Calculated properties

glassy InGaZnO4, H on metal at an O vacancy holding two H (charge 0) / r²SCAN (remark: such values missed their lab check, which had only other elements; a learned potential made the glass; some sites aren't minima in HSE06; some sites include a lasting rearrangement of the glass) / size of the quadrupole coupling C_Q of ²H (mean over the 6 sites where it's bonded to 1 In and 1 Zn) 0.058 MHz / size of the quadrupole coupling C_Q of ²H (mean over the 5 sites where it's bonded to 2 Zn) 0.060 MHz